HfNbZrTiO8 (space group Pm) was studied in MACE-MPA-0 (machine-learned potential), where its formation energy from the elements equals -3.22 eV atom⁻¹.
ordered VSn0.75Ge0.25H (space group P-6m2) was studied in DFT-PBEsol, where its formation energy from the elements equals -0.09 eV atom⁻¹.
Within r2SCAN+rVV10, Sn2Ag2Au3Cu (space group Pn-3m) (remark: doubtful: it includes the strain energy of another functional's geometry) is found to have a formation energy from the elements of 0.01 eV atom⁻¹.
PtPd3S4 (space group Fmmm) was studied in DFT (LDA) (remark: doubtful: it includes the strain energy of another functional's geometry), where its formation energy from the elements equals -0.49 eV atom⁻¹.